formula & symmetry & case & functional & remark & result \\
\hline
pristine NiAl(110) & - & surface Al atom (bonded to 6 Ni and 4 Al, and to Cl of the adsorbate; level with the adsorbate-free surface's top heavy atom; one of 3 alike) beside reacted PCl3 (split into P (on Al and Ni) and 3 × Cl (on Al and Ni)), coverage 1.08 per nm² & RPBE ΔSCF on r2SCAN+rVV10 geometries & its lab check passed, but had no case like this; other products may be lower & Al 2p3/2 relative binding energy (substrate line set to zero) 0.35 eV \\
gas-phase dissociation GaMe2(NH3) → GaMe(NH3) + CH3 & - & - & r2SCAN-D4//ωB97X-D3(BJ) & not checked against measurements & bond dissociation energy (BDE) at 0 K 1.66 eV \\
tetragonal Hf2In5 & P4/mbm, no. 127 & r2SCAN structure & PBEsol + Boltzmann transport with a constant relaxation time & the same calculation in r2SCAN missed its lab check on Hall coefficients for a constant mean free path; so anisotropic that a polycrystal's value can lie far from the mean & low-field ordinary Hall constant at 295 K for a field applied along the a direction (positive if hole-like) 6.84 ×10⁻¹⁰ m³/C; RH (ordinary, B → 0, B ∥ c, T = 295 K, negative if electron-like) 3.83 ×10⁻¹⁰ m³/C; low-field ordinary Hall constant at 295 K, averaged over field directions (positive if hole-like) 5.84 ×10⁻¹⁰ m³/C \\
bare C54-TiSi2(001) & - & etch step XeF2(g) → 2 F (each on 1 Ti) + Xe (on 1 Ti) (XeF2 breaking its Xe-F bond), 1.57 nm² cell & rev-vdW-DF2//r2SCAN+rVV10 & not checked against measurements; its electronic state is in doubt; the surface is metastable, as it has a lower form & reaction energy with the separated reactants as the zero of energy -8.00 eV \\
26-cation-layer free-standing (210) slab of NaCl-type MgO (Fm-3m) & - & bare & r2SCAN+rVV10 & not checked against measurements & mean cation–anion bond length in cation layer 13 (numbered from the surface, average of the two faces) 2.093 Å \\
SiH2Cl2(a) → SiH2Cl(a) + Cl(a) on the Rh(211) facet & - & - & optB88-vdW//rev-vdW-DF2 & not checked against measurements; a bond is so stretched that an adsorbate may be little more than its pieces & reaction energy with each species adsorbed separately -2.05 eV \\
atomic helium (one atom) on a free-standing pristine two-layer sheet of hexagonal SiO2 & - & in its physisorption well & r2SCAN+rVV10 & - & distance to the membrane center plane 3.90 Å; Bader charge q on the He atom -0.01 e; smallest separation between the guest helium and any oxygen atom of the host sheet 3.14 Å; maximum atomic displacement in the sheet 0.02 Å; total spin moment Ms 0.00 μ_B \\
gas-phase dissociative electron attachment e⁻ + SeHEt → SeEt + H⁻ & - & - & CCSD(T)//ωB97X-D3(BJ) & not checked against measurements & thermodynamic threshold energy at 0 K 2.49 eV \\
HfO2 in space group Pca2₁ (No. 29) & - & (001) film at +1% biaxial strain & r2SCAN meta-GGA & not checked against measurements & computed E_gap 4.98 eV \\
reaction Rh(Me-amd)(CO)2* → Rh(CO)2* + Me-amd* on Al/Rh-terminated RhAl(110) & - & Me-amd: N,N'-dimethylacetamidinate & harmonic transition-state theory on r2SCAN+rVV10//rev-vdW-DF2 & the same calculation in rev-vdW-DF2 missed its lab check on barriers & log10 of the forward rate coefficient in s⁻¹ at 200 °C 12.0; log10 of the forward rate coefficient in s⁻¹ at 300 °C 12.2; log10 of the forward rate coefficient in s⁻¹ at 400 °C 12.3; 300 °C reverse rate constant per site at unit coverages, log10(k/s⁻¹) 5.0; log₁₀ of the surface reaction probability per collision from the gas phase at 300 °C 0.0 \\
substitutional carbon on the silicon site in the vicinity of the polar-face 4H-SiC/SiO2 interface & - & 5.8 Å into the 4H-SiC from interface 1, the Si face, (0001), of 4H-SiC against SiO2, at a site bonded to 4 C & HSE06 hybrid DFT & one site in one model; this method missed its lab check & isotropic hyperfine constant a_iso for C-13 on the atom carrying the most spin, charge state +1 84.1 MHz \\
isolated neutral Cr–Cr diatomic system & - & lowest electronic state found, relative to the separate atoms & scalar-relativistic MP2 & not checked against measurements & potential energy of interaction with the atoms 0.6 Å apart 525.7 eV; potential energy of interaction with the atoms 0.7 Å apart 273.0 eV; potential energy of interaction with the atoms 0.8 Å apart 147.2 eV; potential energy of interaction with the atoms 0.9 Å apart 80.19 eV \\